First-principles data

rhombohedral Ni2CrTaO6 (space group R3)
functional: DD-RSH-CAM
theoretical band gap: 5.08 eV

rhombohedral ZnPtF6 (space group R-3)
functional: DFT (r2SCAN)
mean electron mass: 2.62 electron masses

orthorhombic Cu3InS6 (space group Cmmm)
functional: DFT (LDA)
density of states within about 0.2 eV of the Fermi level: 0.691 states/eV per atom

monoclinic SnPt2MoSe8 (space group P2/m)
functional: r2SCAN+rVV10
lattice constant a: 6.504 Å
lattice constant b: 3.682 Å
lattice constant c: 11.36 Å
density: 7.551 g/cm³
mean distance to the nearest neighbour: 2.541 Å
β of the conventional cell: 91.12 °